First-principles data

Task: estimate the r²SCAN result for Ir4Si9 in I4/m.
Answer: bulk modulus 185 GPa

Task: estimate the r²SCAN result for BaPdSe in Cmcm.
Answer: bulk modulus 39 GPa

Task: estimate the r²SCAN+rVV10 result for ordered TaGa<sub>2.5</sub>Al<sub>0.5</sub> in I-4m2.
Answer: bulk modulus 143 GPa

Task: estimate the r²SCAN result for KPd<sub>4</sub>Se<sub>2</sub>Br<sub>4</sub> in P-42m.
Answer: bulk modulus 30 GPa

Q: What does r²SCAN give for Mg<sub>5</sub>V<sub>4</sub>O<sub>9</sub> in P-31m?
A: The bulk modulus is 177 GPa.

Task: estimate the r²SCAN result for Ba3CaMg2Sn3 in P4/nmm.
Answer: bulk modulus 31 GPa

Task: estimate the r²SCAN result for CuMg<sub>4</sub>O<sub>5</sub> in Pnnm.
Answer: bulk modulus 156 GPa

Q: What does r²SCAN+rVV10 give for PbSn<sub>6</sub>GeTe<sub>8</sub> in Fm-3m?
A: The bulk modulus is 47 GPa.

Q: What does r²SCAN give for Al<sub>2</sub>BiSb in Pmc2<sub>1</sub>?
A: The bulk modulus is 50 GPa.

Task: estimate the r²SCAN+rVV10 result for Na<sub>2</sub>Ca<sub>3</sub>Co<sub>8</sub>Ge<sub>8</sub> in I4/mmm.
Answer: bulk modulus 82 GPa

Q: What does r²SCAN give for Ta<sub>2</sub>Pt in P4/nmm?
A: The bulk modulus is 229 GPa.

Q: What does r²SCAN give for NiIn<sub>3</sub> in I4/mmm?
A: The bulk modulus is 73 GPa.